First-principles data

1. Hg$_4$Zn$_4$CuCo (space group Cmm2): DFT-PBE electronic DOS in a window of about ±0.4 eV centered on the Fermi energy 0.310 states/eV per atom
2. TiNiIn (space group Amm2): DFT (LDA) electronic DOS in a window of about ±0.4 eV centered on the Fermi energy 1.025 states/eV per atom, spin polarisation in the vicinity of the Fermi level 2.07 %, maximum spin magnetic moment on a single atom 0.472 Bohr magnetons
3. Nb$_8$As$_3$P$_5$ (space group Cm): DFT-PBEsol (remark: doubtful: the average over energy may be far from the value at the Fermi level itself, and can even change the other way) electronic DOS in a window of about ±0.4 eV centered on the Fermi energy 0.269 states/eV per atom
4. Zr4GeSb7 (space group Pm), -1.6% biaxial strain in the (001) plane: DFT (r2SCAN) electronic DOS in a window of about ±0.4 eV centered on the Fermi energy 0.254 states/eV per atom, energy difference ΔE with respect to the unstrained lattice 7.729 meV per atom, average of the two in-plane principal stresses (tension taken as positive) -3.309 GPa
5. Hf2RuTiO8 (space group C222): PW91 electronic DOS in a window of about ±0.4 eV centered on the Fermi energy 0.297 states/eV per atom, spin polarisation in the vicinity of the Fermi level -71.06 %, maximum spin magnetic moment on a single atom 1.422 Bohr magnetons
6. FeGe2Te2Se (space group P1): DFT-PBEsol (remark: not the ground state) electronic DOS in a window of about ±0.4 eV centered on the Fermi energy 0.730 states/eV per atom, spin polarisation in the vicinity of the Fermi level -48.87 %, maximum spin magnetic moment on a single atom 2.850 Bohr magnetons
7. Ni$_3$O$_4$ (space group I4$_1$/amd), in the unit cell of Mn$_3$O$_4$: DFT (LDA) (remark: doubtful: it relaxed to a cell whose proportions differ from the given one's by over 8%) electronic DOS in a window of about ±0.4 eV centered on the Fermi energy 0.655 states/eV per atom, spin polarisation in the vicinity of the Fermi level -40.03 %, maximum spin magnetic moment on a single atom 0.801 Bohr magnetons
8. ScBN$_2$ (space group Cm): DFT (r2SCAN) electronic DOS in a window of about ±0.4 eV centered on the Fermi energy 0.093 states/eV per atom
9. Pd$_2$Se$_3$S (space group P2$_1$), (001)-plane biaxial strain: +1.5%, cell clamped out of plane: optB88-vdW electronic DOS in a window of about ±0.4 eV centered on the Fermi energy 0.292 states/eV per atom
10. NbFeTe$_4$ (space group Pm): MS2 electronic DOS in a window of about ±0.4 eV centered on the Fermi energy 0.629 states/eV per atom
11. Mo$_2$WN$_3$ (space group P$\bar{3}$m1): DFT-PBEsol electronic DOS in a window of about ±0.4 eV centered on the Fermi energy 0.453 states/eV per atom, energy relative to the P$\bar{6}$m2 ordering -2.145 meV per atom
12. GaMo$_4$Se$_4$S$_4$ (space group Cm), -0.75% strain applied along the [001] axis: DFT-PBEsol (remark: doubtful) electronic DOS in a window of about ±0.4 eV centered on the Fermi energy 0.325 states/eV per atom, spin polarisation in the vicinity of the Fermi level -16.40 %
13. Nb$_2$Ta$_2$TiHfC$_6$ (space group P3m1), +1.2% strain applied along the [0001] axis: DFT (LDA) electronic DOS in a window of about ±0.4 eV centered on the Fermi energy 0.306 states/eV per atom, energy difference ΔE with respect to the unstrained lattice 2.299 meV per atom, uniaxial normal stress (compression negative) 5.627 GPa
14. antiperovskite Mn3ZnC (space group Pm-3m), no spin: LAK electronic DOS in a window of about ±0.4 eV centered on the Fermi energy 1.154 states/eV per atom
15. MoW$_5$N$_6$ (space group Pmm2), shear strain of +2.25% between the [010] and [001] directions: LAK electronic DOS in a window of about ±0.4 eV centered on the Fermi energy 0.442 states/eV per atom
16. W$_2$Nb$_2$S$_5$TeSe$_2$ (space group Pm), shear strain of +1.12% between the [010] and [100] directions: PBE+D3(BJ) electronic DOS in a window of about ±0.4 eV centered on the Fermi energy 0.340 states/eV per atom, energy difference ΔE with respect to the unstrained lattice 0.515 meV per atom, shear stress τ 0.735 GPa
17. Hf5TiN6 (space group P4/mmm), +2% uniaxial strain along [100]: DFT-PBE electronic DOS in a window of about ±0.4 eV centered on the Fermi energy 0.339 states/eV per atom
18. Nb2WMoS8 (space group Pmm2): DFT (r2SCAN) electronic DOS in a window of about ±0.4 eV centered on the Fermi energy 0.353 states/eV per atom
19. TiZr$_2$Hf$_3$N$_6$ (space group C2/m): rSCAN electronic DOS in a window of about ±0.4 eV centered on the Fermi energy 0.330 states/eV per atom
20. MoHfN$_2$ (space group P$\bar{6}$): DFT-PBE electronic DOS in a window of about ±0.4 eV centered on the Fermi energy 0.207 states/eV per atom
21. Cr$_3$WO$_8$ (space group Cmmm), under biaxial strain of +1.6% in the (001) plane: DFT (r2SCAN) electronic DOS in a window of about ±0.4 eV centered on the Fermi energy 0.193 states/eV per atom, spin polarisation in the vicinity of the Fermi level 98.62 %, maximum spin magnetic moment on a single atom 2.642 Bohr magnetons
22. Ti$_3$NbO$_8$ (space group P2/m), shear strain of +4.5% between the [010] and [001] directions: RPBE (remark: doubtful) electronic DOS in a window of about ±0.4 eV centered on the Fermi energy 0.340 states/eV per atom
23. Au9Ag2CuIn3 (space group P3m1), at 8 GPa: rev-vdW-DF2 electronic DOS in a window of about ±0.4 eV centered on the Fermi energy 0.310 states/eV per atom
24. Ge$_8$Si$_7$C (space group Cm), -1.6% strain applied along the [001] axis: PBE+D3 electronic DOS in a window of about ±0.4 eV centered on the Fermi energy 0.081 states/eV per atom
25. NbMoN2 (space group P-6): DFT-PBEsol electronic DOS in a window of about ±0.4 eV centered on the Fermi energy 0.529 states/eV per atom
26. Zr$_4$S$_2$SeTe$_5$ (space group Pm), in the unit cell of Mo$_4$S$_2$SeTe$_5$: DFT (LDA) (remark: doubtful) electronic DOS in a window of about ±0.4 eV centered on the Fermi energy 0.834 states/eV per atom
27. SrFe4Sb12 (space group Im-3): DFT-PBE (remark: doubtful) electronic DOS in a window of about ±0.4 eV centered on the Fermi energy 0.524 states/eV per atom, spin polarisation in the vicinity of the Fermi level -63.78 %
28. VTa$_3$Ti$_4$C$_8$ (space group C2/m), +1.2% strain applied along the [001] axis: rVV10 (remark: doubtful: the average over energy may be far from the value at the Fermi level itself, and can even change the other way) electronic DOS in a window of about ±0.4 eV centered on the Fermi energy 0.354 states/eV per atom
29. Sb$_2$Sr$_2$CaCu$_2$O$_8$ (space group I4/mmm): PBE+D3(BJ) (remark: doubtful) electronic DOS in a window of about ±0.4 eV centered on the Fermi energy 0.160 states/eV per atom
30. Ti$_6$CN$_5$ (space group C2/m), (100)-plane biaxial strain: +2.25%, cell clamped out of plane: LAK electronic DOS in a window of about ±0.4 eV centered on the Fermi energy 0.366 states/eV per atom
31. Mo$_3$VTe$_2$S$_6$ (space group Pm), +0.8% strain applied along the [100] axis: r²SCAN+D3(BJ) electronic DOS in a window of about ±0.4 eV centered on the Fermi energy 0.348 states/eV per atom, energy difference ΔE with respect to the unstrained lattice 0.633 meV per atom, uniaxial normal stress (compression negative) 1.287 GPa
32. GeSn$_2$C$_3$ (space group C2/m): DFT-PBEsol electronic DOS in a window of about ±0.4 eV centered on the Fermi energy 0.300 states/eV per atom